Computed values

HISS predicts that fluorite-type GeO2 (remark: doubtful: it includes the strain energy of another functional's geometry) has a ΔE relative to Pa-3 of 625.1 meV/atom.